Computed values

## trigonal RbNaZn$_{2}$P$_{2}$ (rubidium sodium zinc phosphide) (P$\bar{3}$m1, trigonal), Na on the Rb site (NaRb), at the allowed chemical potentials that minimize its formation energy
r2SCAN with HSE06 band edges results
energy of formation for net charge 0 with the electron chemical potential at the VBM: 0.27 eV